second transition state in the aqueous cleavage of the Si-Si bond of SiH3-SiH3 (a cluster model of silicon) by water (helped by NH3), 3 further explicit waters, etchant at 1 mol/L, associative path; at this point: Si-Si breaks; ωB97M-V/SMD//B3LYP-D4; Wiberg bond index of the Si–Si bond to the leaving group 0.31; IAO-derived charge of the silicon center 0.89 e; IAO atomic charge on the departing Si atom -0.20 e
first transition state in the aqueous cleavage of the Si-Si bond of Si(SiH3)2(OH)-SiH3 (a cluster model of silicon) by HF2⁻, 4 further explicit waters, etchant at 1 mol/L, associative path; at this point: Si-F forms and 2 H transfers; ωB97M-V/SMD//B3LYP-D4; Wiberg bond index of the Si–Si bond to the leaving group 0.94; IAO-derived charge of the silicon center 0.64 e; IAO atomic charge on the departing Si atom 0.37 e; Wiberg index of the developing Si···F bond 0.18